[ωB97X-D3(BJ)] gaseous CrO2H(OiPr)⁻, doublet, anion of: hydrido(isopropoxo)dioxochromium: unpaired spin population on the terminal H of the central Cr from Hirshfeld analysis = -0.01, spin population on the O-i-Pr fragment from Hirshfeld analysis = 0.08